## ZrO<sub>2</sub> in No. 29, K at an interstitial site (K<sub>i</sub>)
r2SCAN with HSE06 band edges + a polaron self-interaction correction results
remark: a lower state may be missing; the carriers may be the host's own; such peaks were too low in GaN
vertical emission energy for radiative hole capture by the 0 state: 3.22 eV

## gas-phase ion-pair formation e⁻ + InH(OEt) → InH⁻ + OEt⁺ (rearranged) + e⁻
CCSD(T)//ωB97X-D3(BJ) results
remark: not checked against measurements
0 K thermochemical limit for the reaction: 7.86 eV

## Hf<sub>0.5</sub>Zr<sub>0.5</sub>O<sub>2</sub>:Ce (Pca2₁, Ce on 25% of cation sites), cell relaxed to zero stress, single Hf<sub>12</sub>Zr<sub>12</sub>Ce<sub>8</sub>O<sub>64</sub> SQS, all units switched together via the tetragonal structure
r2SCAN+rVV10 results
remark: not checked against measurements
polarization reversal barrier: 14.8 meV per formula unit
energy of the polarization-reversed state with respect to the starting state, for a fixed dopant arrangement: -2.3 meV per formula unit
P<sub>s</sub> = ΔP/2 along the c axis: 39.7 μC cm⁻²

## RP-structured Sr<sub>3</sub>Ti<sub>2</sub>O<sub>7</sub>, (001)-oriented film under -0.5% biaxial strain, space group I4/mmm, axes of the ideal Ruddlesden-Popper cell with a ≤ b
PBEsol results
remark: not checked against measurements
length of lattice vector a: 3.867 Å
lattice parameter b: 3.867 Å
lattice parameter c: 20.290 Å
unit-cell volume per formula unit (V/Z): 151.70 Å^3
mean interoctahedral B–X–B bond angle: 178.5 °